Simulation summary

compound  case  functional  remark  transition level above valence band (+1/0) [eV]  transition level below conduction band (+1/0) [eV]
CdI2-type HfS2  Na interstitial  HSE06 + a hydrogenic model with r²SCAN's band mass  a lower state may be missing; this method missed its lab check  1.81  0.02